When TaNb2AsO10 [Pm] (-2% uniaxial strain along [010]) is calculated with r²SCAN, the maximum first-shell bond length around arsenic is 1.942 angstrom and the avg. transverse strain εT is 0.589 %.
When In3PAsSb [Cm] (+1.5% (001) biaxial strain) is calculated with PBE, the maximum first-shell bond length around arsenic is 2.713 angstrom and the (001) out-of-plane strain is -1.284 %.
We ran PBEsol on Ga2AlAs3 [Imm2] (-2% biaxial strain in the (001) plane) and found that its maximum first-shell bond length around arsenic is 2.443 angstrom and its (001) out-of-plane strain is 1.859 %.
When ordered GaP0.5As0.5 [Pmn21] (-1% (001) biaxial strain) is calculated with PBEsol, the maximum first-shell bond length around arsenic is 2.440 angstrom and the (001) out-of-plane strain is 0.900 %.